{"formula": "ScNbCr₄", "sg": "F4̄3m", "xc": "r2SCAN meta-GGA", "remark": "without LO-TO splitting", "highest optical phonon frequency at Γ [cm-1]": 368}
{"formula": "ordered In₁.₅Ga₁.₅NPAs", "sg": "P1", "xc": "DFT (PBEsol)", "E_form [eV per atom]": -0.1}
{"formula": "Mn₂Sn", "sg": "I4/mmm", "xc": "HSE06 hybrid DFT", "remark": "doubtful: it relaxed to a cell whose proportions differ from the given one's by over 8%; without LO-TO splitting", "highest optical phonon frequency at Γ [cm-1]": 212}
{"formula": "InSbSe₂", "sg": "P4/mmm", "xc": "MACE-MPA-0 (machine-learned potential)", "shear modulus (VRH average) [GPa]": 13.37, "polycrystalline Young's modulus (Hill) [GPa]": 36.18, "elastic modulus C11 [GPa]": 60.30, "elastic modulus C12 [GPa]": 50.53, "elastic modulus C13 [GPa]": 15.05, "elastic modulus C33 [GPa]": 88.37}
{"formula": "Ca₄Zn", "sg": "I4/mmm", "xc": "PET-OMAD-S (machine-learned potential)", "E_form [eV per atom]": -0.1}
{"formula": "ordered BaRh₂GeAs₀.₅P₀.₅", "sg": "Amm2", "xc": "r2SCAN+SOC", "average volume per atom [Å^3/atom]": 21}
{"formula": "FrAu3S2", "sg": "P-3m1", "xc": "PBEsol0", "theoretical direct band gap [eV]": 3.781}
{"formula": "Ba₂SeH₂", "sg": "I4/mmm", "xc": "AM05", "me* [m0]": 0.46}
{"formula": "RuCuTi₂", "sg": "Fm3̄m", "case": "fixed RuCuAl₂ cell", "xc": "MS-B86bl", "theoretical Eg [eV]": 0.0}
{"formula": "Ca₂V₂O₇", "sg": "C2/m", "xc": "r2SCAN meta-GGA", "shear modulus (VRH average) [GPa]": 31.88, "polycrystalline Young's modulus (Hill) [GPa]": 84.36, "Poisson's ratio (Hill)": 0.323, "longitudinal acoustic velocity (polycrystalline average) [km/s]": 6.382, "S-wave velocity of the polycrystalline material [km/s]": 3.262}
{"formula": "ordered AuIn₀.₅Al₀.₅Se₂", "sg": "I4̄", "xc": "PET-MAD-S 1.6 (machine-learned potential)", "remark": "without LO-TO splitting", "highest optical phonon frequency at Γ [cm-1]": 337}
{"formula": "MgBeZn₂Se₄", "sg": "R3m", "xc": "DFT (PBEsol)", "static relative permittivity": 9}